Computed values

We ran HSE06-D3(BJ)//r2SCAN+rVV10 on the reaction O-[C5H13O2Si]* + RuCp2 → O-Ru(C5H5)* + [C5H13O2Si]C5H5 (RuCp2 = bis(cyclopentadienyl)ruthenium) at a full inhibitor layer of trimethoxy(propyl)silane (bound by Si(nPr)(OMe)3 + H* → SiC5H13O2* + CH4O; 2.8 per nm²) on amorphous SiO2 surface with an OH density of 4.1 nm⁻² (simulation cell cross-section 1.45 nm²) (remark: not checked against measurements; from a constrained structure, not a true saddle; one patch of a glass that a learned potential made; the slab has a lower form) and found that its TS energy relative to separated reactants is 5.06 eV and its reaction barrier from the adsorbed state is 5.61 eV. We ran HSE06-D3(BJ)//r2SCAN+rVV10 on the reaction [C5H7O2]* + Ru(chd)(CO)3 → [C5H7O2]Ru(chd)(CO)2* + CO (Ru(chd)(CO)3 = tricarbonyl(1,3-cyclohexadiene)ruthenium) at a full inhibitor layer of acetylacetone (enol) (bound by Hacac + NH2* → C5H7O2* + NH3; 3.4 per nm²), less one molecule per cell, on amorphous Si3N4, surface groups: 4.3 NH2/nm² + 4.3 NH/nm² (simulation cell cross-section 1.16 nm²) (remark: not checked against measurements; a lower path may exist; from a constrained structure, not a true saddle; its edge-sharing tetrahedra may be unusually reactive; one patch of a glass that a learned potential made; the slab has a lower form) and found that its TS energy relative to separated reactants is 1.24 eV and its reaction barrier from the adsorbed state is 2.01 eV. When the reaction O-H* + Mo(MeCp)(CO)2(NO) → O-Mo(CO)2(NO)* + MeCpH (Mo(MeCp)(CO)2(NO) = dicarbonyl(methylcyclopentadienyl)(nitrosyl)molybdenum) at a full inhibitor layer of aniline (bound by aniline + OH* → C6H6N* + H2O; 4.5 per nm²) on amorphous Al2O3 surface with an OH density of 7.2 nm⁻² (simulation cell cross-section 1.11 nm²) is calculated with ωB97M-V//r2SCAN+rVV10 (remark: not checked against measurements; from a constrained structure, not a true saddle; one patch of a glass that a learned potential made; the slab has a lower form), the TS energy relative to separated reactants is 6.83 eV, the reaction barrier from the adsorbed state is 7.50 eV and the shift of the transition-state energy by the inhibitor, inhibited less uninhibited surface, each at its best site is 6.21 eV. When the reaction Ru(tmm)(CO)3 → C7H5O3Ru* + H* (by C-H scission; Ru(tmm)(CO)3 = tricarbonyl(trimethylenemethane)ruthenium) at a full inhibitor layer of butylphosphonic acid (bound by BuPO3H2 → PC4H10O3* + ½ H2; 5.9 per nm²), less one molecule per cell, on bare Mo(110) slab (simulation cell cross-section 1.54 nm²) is calculated with r2SCAN+rVV10 (remark: not checked against measurements; from a constrained structure, not a true saddle; the inhibitors move aside, over an unknown barrier; the reference layer relaxed to a lower form), the TS energy relative to separated reactants is 5.30 eV, the reaction barrier from the adsorbed state is 5.70 eV and the shift of the transition-state energy by the inhibitor, inhibited less uninhibited surface, each at its best site is 10.49 eV.